Relaxed structures from a DFT study of Al(N(CH3)2)Cl2 adsorbed on Al/Cu-terminated θ-CuAl2(101)

They can include metastable forms and reference structures, such as a clean host or a free molecule. Learned potentials proposed many of the starting structures, and made any amorphous part.

A slab (Al49C2Cl2Cu24H6N), relaxed in rev-vdW-DF2 with the first 30 atoms held:
84
Lattice="12.0884 0 0 -3.0221 11.6434 0 0 0 22.5" pbc="T T F"
Al 3.979 2.763 6
Al 10.023 2.763 6
Al 0.957 6.644 6
Al 7.001 6.644 6
Al -2.065 10.525 6
Al 3.979 10.525 6
Cu 0 1.254 6.348
Cu 6.044 1.254 6.348
Cu 3.022 5.135 6.348
Cu 9.066 5.135 6.348
Cu 0 9.016 6.348
Cu 6.044 9.016 6.348
Al 0.957 3.626 6.696
Al 7.001 3.626 6.696
Al 3.979 7.507 6.696
Al 10.023 7.507 6.696
Al 0.957 11.388 6.696
Al 7.001 11.388 6.696
Al 2.065 1.235 7.896
Al 8.11 1.235 7.896
Al -0.957 5.116 7.896
Al 5.088 5.116 7.896
Al 2.065 8.997 7.896
Al 8.11 8.997 7.896
Cu 3.022 3.607 8.244
Cu 9.066 3.607 8.244
Cu 0 7.488 8.244
Cu 6.044 7.488 8.244
Cu 3.022 11.369 8.244
Cu 9.066 11.369 8.244
Al 5.059 2.073 8.574
Al 11.112 2.081 8.59
Al 2.047 5.957 8.594
Al 8.071 5.957 8.593
Al -0.977 9.842 8.589
Al 5.083 9.86 8.58
Al 7.02 3.541 9.708
Al 10.021 7.441 9.746
Al 3.973 7.488 9.713
Al 0.968 11.336 9.746
Al 0.969 3.556 9.764
Al 7.022 11.328 9.762
Cu 9.057 2.029 10.147
Cu -0.027 5.922 10.149
Cu 3.003 9.824 10.115
Cu 9.055 9.799 10.145
Cu 3.003 2.029 10.155
Cu 6.004 5.942 10.2
Al 0.968 0.478 10.51
Al 7.017 0.478 10.508
Al 3.978 4.339 10.524
Al 10.04 4.355 10.508
Al 0.948 8.278 10.47
Al 7.001 8.267 10.511
Al 5.047 1.952 11.645
Al 1.988 5.903 11.621
Al 8.088 5.865 11.612
Al 11.084 1.98 11.66
Al -1.014 9.743 11.672
Al 5.022 9.749 11.671
Cu 6.105 4.233 11.936
Cu 3.049 0.4 12.043
Cu 9.089 0.404 12.035
Cu 0.022 4.296 12.03
Cu 3.024 8.229 11.952
Cu 9.084 8.176 12.028
Al 4.628 6.392 12.296
Al 7.707 10.267 12.344
Al 1.642 2.482 12.351
Al 7.719 2.477 12.353
Al -1.348 6.405 12.354
Al 1.657 10.243 12.353
H 6.321 7.864 14.234
N 4.693 6.478 14.263
Al 3.287 7.899 14.326
H 3.372 4.832 14.585
H 6.785 6.167 14.565
H 5.113 4.444 14.755
C 6.02 6.94 14.751
C 4.339 5.207 14.948
Cl 1.496 7.011 15.145
Cl 4.037 9.536 15.498
H 5.979 7.15 15.832
H 4.262 5.369 16.035

A slab (Al49C2Cl2Cu24H6N), relaxed in rev-vdW-DF2 with the first 30 atoms held:
84
Lattice="12.0884 0 0 -3.0221 11.6434 0 0 0 22.5" pbc="T T F"
Al 3.979 2.763 6
Al 10.023 2.763 6
Al 0.957 6.644 6
Al 7.001 6.644 6
Al -2.065 10.525 6
Al 3.979 10.525 6
Cu 0 1.254 6.348
Cu 6.044 1.254 6.348
Cu 3.022 5.135 6.348
Cu 9.066 5.135 6.348
Cu 0 9.016 6.348
Cu 6.044 9.016 6.348
Al 0.957 3.626 6.696
Al 7.001 3.626 6.696
Al 3.979 7.507 6.696
Al 10.023 7.507 6.696
Al 0.957 11.388 6.696
Al 7.001 11.388 6.696
Al 2.065 1.235 7.896
Al 8.11 1.235 7.896
Al -0.957 5.116 7.896
Al 5.088 5.116 7.896
Al 2.065 8.997 7.896
Al 8.11 8.997 7.896
Cu 3.022 3.607 8.244
Cu 9.066 3.607 8.244
Cu 0 7.488 8.244
Cu 6.044 7.488 8.244
Cu 3.022 11.369 8.244
Cu 9.066 11.369 8.244
Al 5.068 2.081 8.59
Al 11.103 2.072 8.574
Al 2.027 5.958 8.594
Al 8.091 5.956 8.593
Al 5.066 9.842 8.59
Al -0.961 9.859 8.582
Al 0.976 3.541 9.707
Al 3.976 7.441 9.748
Al 10.016 7.487 9.712
Al 7.013 11.335 9.746
Al 7.013 3.556 9.765
Al 0.978 11.327 9.762
Cu 3.013 2.029 10.147
Cu 6.015 5.92 10.146
Cu 3.009 9.798 10.146
Cu 9.048 9.822 10.116
Cu 9.047 2.028 10.155
Cu -0.04 5.943 10.2
Al 0.974 0.475 10.511
Al 7.01 0.477 10.51
Al 10.024 4.338 10.521
Al 3.997 4.354 10.508
Al 0.951 8.269 10.514
Al 6.989 8.278 10.47
Al 11.091 1.95 11.645
Al 2.044 5.864 11.61
Al 8.035 5.901 11.611
Al 5.04 1.982 11.66
Al -1.028 9.747 11.687
Al 5.028 9.743 11.672
Cu 0.059 4.232 11.935
Cu 3.046 0.404 12.033
Cu 9.092 0.399 12.042
Cu 6.069 4.299 12.033
Cu 3.038 8.175 12.028
Cu 9.061 8.223 11.952
Al 7.686 2.482 12.35
Al -1.416 6.394 12.297
Al 1.66 10.264 12.347
Al 1.674 2.477 12.352
Al 4.695 6.404 12.354
Al 7.699 10.243 12.352
N -1.342 6.481 14.263
H 0.389 7.736 14.258
Al 9.428 7.985 14.326
H 9.3 4.938 14.562
H 0.714 6.008 14.592
H -1.083 4.413 14.73
C 0.009 6.839 14.77
C 10.292 5.231 14.932
Cl 7.652 7.279 15.316
Cl -1.724 9.647 15.327
H -0.029 7.05 15.85
H 10.222 5.386 16.02

A slab (Al49C2Cl2Cu24H6N), relaxed in rev-vdW-DF2 with the first 30 atoms held:
84
Lattice="12.0884 0 0 -3.0221 11.6434 0 0 0 22.5" pbc="T T F"
Al 3.979 2.763 6
Al 10.023 2.763 6
Al 0.957 6.644 6
Al 7.001 6.644 6
Al -2.065 10.525 6
Al 3.979 10.525 6
Cu 0 1.254 6.348
Cu 6.044 1.254 6.348
Cu 3.022 5.135 6.348
Cu 9.066 5.135 6.348
Cu 0 9.016 6.348
Cu 6.044 9.016 6.348
Al 0.957 3.626 6.696
Al 7.001 3.626 6.696
Al 3.979 7.507 6.696
Al 10.023 7.507 6.696
Al 0.957 11.388 6.696
Al 7.001 11.388 6.696
Al 2.065 1.235 7.896
Al 8.11 1.235 7.896
Al -0.957 5.116 7.896
Al 5.088 5.116 7.896
Al 2.065 8.997 7.896
Al 8.11 8.997 7.896
Cu 3.022 3.607 8.244
Cu 9.066 3.607 8.244
Cu 0 7.488 8.244
Cu 6.044 7.488 8.244
Cu 3.022 11.369 8.244
Cu 9.066 11.369 8.244
Al 5.06 2.087 8.59
Al 11.128 2.086 8.614
Al 2.061 5.972 8.593
Al 8.086 5.957 8.586
Al -0.984 9.84 8.569
Al 5.085 9.833 8.585
Al 0.972 3.602 9.747
Al 10.031 7.449 9.733
Al 0.961 11.326 9.726
Al 6.993 11.338 9.732
Al 7.011 3.564 9.759
Al 4.007 7.435 9.772
Cu 9.047 2.049 10.141
Cu -0.016 5.932 10.128
Cu 6.039 5.922 10.147
Cu 3.046 9.79 10.122
Cu 2.985 2.063 10.192
Cu 9.051 9.828 10.173
Al 0.949 0.515 10.493
Al 7.037 0.478 10.501
Al 3.987 4.385 10.516
Al 10.01 4.404 10.492
Al 1.018 8.217 10.509
Al 7.001 8.28 10.534
Al 5.058 1.972 11.61
Al -0.956 9.715 11.567
Al 11.056 2.023 11.653
Al 2.009 5.858 11.689
Al 8.055 5.886 11.67
Al 5.098 9.781 11.691
Cu 3.055 0.366 11.967
Cu 9.097 0.431 12.031
Cu -0.004 4.33 11.989
Cu 6.069 4.293 12.034
Cu 3.075 8.193 12.041
Cu 9.088 8.189 11.995
Al -1.354 6.417 12.338
Al 1.767 10.331 12.298
Al 1.593 2.516 12.401
Al 7.709 2.501 12.359
Al 4.697 6.387 12.353
Al 7.917 10.512 12.368
Al 2.193 0.308 14.196
H 3.886 2.679 14.287
N 1.793 2.228 14.366
Cl 9.222 10.971 14.503
H 2.839 4.054 14.744
H -0.285 2.115 14.828
C 2.989 2.967 14.859
H 0.46 3.711 15.118
C 0.621 2.622 15.185
H 3.17 2.737 15.921
Cl 0.312 11.3 15.886
H 0.789 2.349 16.24

A slab (Al49C2Cl2Cu24H6N), relaxed in rev-vdW-DF2 with the first 30 atoms held:
84
Lattice="12.0884 0 0 -3.0221 11.6434 0 0 0 22.5" pbc="T T F"
Al 3.979 2.763 6
Al 10.023 2.763 6
Al 0.957 6.644 6
Al 7.001 6.644 6
Al -2.065 10.525 6
Al 3.979 10.525 6
Cu 0 1.254 6.348
Cu 6.044 1.254 6.348
Cu 3.022 5.135 6.348
Cu 9.066 5.135 6.348
Cu 0 9.016 6.348
Cu 6.044 9.016 6.348
Al 0.957 3.626 6.696
Al 7.001 3.626 6.696
Al 3.979 7.507 6.696
Al 10.023 7.507 6.696
Al 0.957 11.388 6.696
Al 7.001 11.388 6.696
Al 2.065 1.235 7.896
Al 8.11 1.235 7.896
Al -0.957 5.116 7.896
Al 5.088 5.116 7.896
Al 2.065 8.997 7.896
Al 8.11 8.997 7.896
Cu 3.022 3.607 8.244
Cu 9.066 3.607 8.244
Cu 0 7.488 8.244
Cu 6.044 7.488 8.244
Cu 3.022 11.369 8.244
Cu 9.066 11.369 8.244
Al 5.059 2.073 8.574
Al 11.113 2.081 8.59
Al 2.047 5.956 8.594
Al 8.071 5.958 8.593
Al -0.977 9.842 8.589
Al 5.083 9.86 8.581
Al 7.02 3.541 9.708
Al 10.021 7.441 9.747
Al 3.973 7.487 9.713
Al 0.968 11.336 9.746
Al 0.969 3.556 9.765
Al 7.022 11.328 9.761
Cu 9.058 2.03 10.147
Cu -0.026 5.921 10.148
Cu 3.004 9.824 10.115
Cu 9.054 9.799 10.145
Cu 3.004 2.029 10.155
Cu 6.005 5.943 10.2
Al 0.967 0.478 10.51
Al 7.018 0.477 10.509
Al 3.979 4.34 10.523
Al 10.041 4.355 10.508
Al 0.947 8.278 10.47
Al 6.999 8.268 10.512
Al 5.047 1.952 11.645
Al 1.991 5.903 11.619
Al 8.089 5.865 11.61
Al 11.085 1.982 11.661
Al -1.014 9.744 11.672
Al 5.019 9.749 11.677
Cu 6.104 4.233 11.937
Cu 3.049 0.4 12.043
Cu 9.09 0.405 12.034
Cu 0.024 4.299 12.032
Cu 3.021 8.227 11.951
Cu 9.084 8.176 12.027
Al 4.632 6.397 12.297
Al 7.708 10.268 12.344
Al 1.643 2.483 12.351
Al 7.719 2.478 12.352
Al -1.348 6.405 12.354
Al 1.657 10.244 12.352
H 6.383 7.838 14.217
N 4.717 6.499 14.262
Al 3.342 7.951 14.327
H 3.351 4.893 14.602
H 6.799 6.131 14.561
C 6.057 6.928 14.743
H 5.082 4.455 14.758
C 4.332 5.24 14.955
Cl 1.564 7.139 15.236
Cl 4.174 9.613 15.411
H 6.026 7.149 15.821
H 4.268 5.409 16.042

A slab (Al49C2Cl2Cu24H6N), relaxed in rev-vdW-DF2 with the first 30 atoms held:
84
Lattice="12.0884 0 0 -3.0221 11.6434 0 0 0 22.5" pbc="T T F"
Al 3.979 2.763 6
Al 10.023 2.763 6
Al 0.957 6.644 6
Al 7.001 6.644 6
Al -2.065 10.525 6
Al 3.979 10.525 6
Cu 0 1.254 6.348
Cu 6.044 1.254 6.348
Cu 3.022 5.135 6.348
Cu 9.066 5.135 6.348
Cu 0 9.016 6.348
Cu 6.044 9.016 6.348
Al 0.957 3.626 6.696
Al 7.001 3.626 6.696
Al 3.979 7.507 6.696
Al 10.023 7.507 6.696
Al 0.957 11.388 6.696
Al 7.001 11.388 6.696
Al 2.065 1.235 7.896
Al 8.11 1.235 7.896
Al -0.957 5.116 7.896
Al 5.088 5.116 7.896
Al 2.065 8.997 7.896
Al 8.11 8.997 7.896
Cu 3.022 3.607 8.244
Cu 9.066 3.607 8.244
Cu 0 7.488 8.244
Cu 6.044 7.488 8.244
Cu 3.022 11.369 8.244
Cu 9.066 11.369 8.244
Al 5.072 2.084 8.582
Al 11.11 2.077 8.574
Al 2.028 5.963 8.593
Al 8.078 5.951 8.577
Al -0.973 9.854 8.582
Al 5.074 9.85 8.595
Al 0.972 3.549 9.704
Al 3.967 7.443 9.744
Al 9.994 7.49 9.685
Al 0.96 11.334 9.723
Al 7.008 3.557 9.758
Al 7.035 11.335 9.752
Cu 3.015 2.037 10.132
Cu 9.053 2.024 10.148
Cu 5.998 5.912 10.137
Cu 2.99 9.787 10.119
Cu -0.034 5.957 10.181
Cu 9.086 9.814 10.168
Al 7.022 0.479 10.494
Al 10.032 4.327 10.503
Al 3.977 4.363 10.508
Al 6.969 8.255 10.457
Al 1.017 0.414 10.569
Al 0.789 8.36 10.634
Al 11.112 1.95 11.623
Al 5.063 1.995 11.643
Al 8.019 5.845 11.595
Al 2.026 5.893 11.604
Al 4.995 9.75 11.673
Cu 0.047 4.251 11.938
Cu 9.005 8.153 11.945
Cu 9.094 0.405 12.037
Cu 3.089 0.456 12.019
Cu 6.051 4.298 12.034
Cu 3.006 8.19 12.015
Al -1.427 6.39 12.226
Al -1.049 9.817 12.224
Al 1.696 2.515 12.322
Al 7.712 2.509 12.343
Al 4.666 6.404 12.342
Al 7.634 10.188 12.313
Al 1.792 10.412 12.267
Al 9.5 8.267 14.242
N -1.283 9.699 14.284
H -2.835 11.173 14.343
Cl -1.229 6.35 14.568
H 0.503 8.566 14.599
H 1.826 0.149 14.678
C -1.879 10.94 14.841
C -0.034 9.42 15.033
H 0.629 10.302 15.001
H -2.074 10.825 15.92
Cl 8.23 8.259 15.952
H -0.26 9.197 16.09
